First-principles data

1L-molybdenum diselenide/1L-germanium selenide was studied in r²SCAN+rVV10, where its interlayer binding energy equals 20.3 meV Å⁻², its interlayer distance equals 3.34 angstrom and its interface dipole equals 0.0183 eV. Within r²SCAN+rVV10, 1L-platinum disulfide/1L-molybdenum disulfide is found to have an interlayer binding energy of 16.1 meV Å⁻², an interlayer distance of 3.40 angstrom and an interface dipole of 0.0116 eV. Within r²SCAN+rVV10, MgAl2Se4 on BiITe is found to have an interlayer binding energy of 11.1 meV Å⁻², an interlayer distance of 3.69 angstrom and an interface dipole of -0.0737 eV. Within r²SCAN+rVV10, 1L-lead iodide/1L-PtSSe is found to have an interlayer binding energy of 10.6 meV Å⁻², an interlayer distance of 3.68 angstrom and an interface dipole of -0.0635 eV. 1L-tungsten sulfoselenide/1L-bismuth oxybromide was studied in r²SCAN+rVV10, where its interlayer binding energy equals 13.9 meV Å⁻², its interlayer distance equals 3.42 angstrom and its interface dipole equals 0.0522 eV. Within r²SCAN+rVV10, PbBi2Te4 on ZrNCl is found to have an interlayer binding energy of 12.2 meV Å⁻², an interlayer distance of 3.58 angstrom and an interface dipole of 0.0717 eV. MoSe2 on SnS2 was studied in r²SCAN+rVV10, where its interlayer binding energy equals 14.7 meV Å⁻², its interlayer distance equals 3.46 angstrom and its interface dipole equals -0.0217 eV. Within r²SCAN+rVV10, 1L-cadmium bromide/1L-tin monosulfide is found to have an interlayer binding energy of 12.1 meV Å⁻², an interlayer distance of 3.51 angstrom and an interface dipole of -0.0949 eV. LaOI on BiTeI was studied in r²SCAN+rVV10, where its interlayer binding energy equals 9.77 meV Å⁻², its interlayer distance equals 3.80 angstrom and its interface dipole equals -0.0314 eV. InOBr on WSi2N4 was studied in r²SCAN+rVV10, where its interlayer binding energy equals 14.1 meV Å⁻², its interlayer distance equals 3.36 angstrom and its interface dipole equals 0.0540 eV. 1L-carbon monofluoride/1L-bismuth oxyiodide was studied in r²SCAN+rVV10, where its interlayer binding energy equals 11.6 meV Å⁻² and its interlayer distance equals 3.21 angstrom. Within r²SCAN+rVV10, 1L-WSi<sub>2</sub>N<sub>4</sub>/1L-molybdenum diselenide is found to have an interlayer binding energy of 19.1 meV Å⁻², an interlayer distance of 3.39 angstrom and an interface dipole of -0.150 eV. Within r²SCAN+rVV10, 1L-MoSSe/1L-phosphorene is found to have an interlayer binding energy of 18.9 meV Å⁻², an interlayer distance of 3.52 angstrom and an interface dipole of -0.0412 eV. Within r²SCAN+rVV10, ZrSSe on Mo0.25W0.75S2 is found to have an interlayer binding energy of 15.9 meV Å⁻², an interlayer distance of 3.37 angstrom and an interface dipole of 0.0802 eV. 1L-calcium iodide/1L-tungsten disulfide was studied in r²SCAN+rVV10, where its interlayer binding energy equals 11.5 meV Å⁻², its interlayer distance equals 3.61 angstrom and its interface dipole equals -0.0765 eV. 1L-WSi<sub>2</sub>N<sub>4</sub>/1L-antimony triiodide was studied in r²SCAN+rVV10, where its interlayer binding energy equals 13.8 meV Å⁻², its interlayer distance equals 3.54 angstrom and its interface dipole equals -0.0565 eV.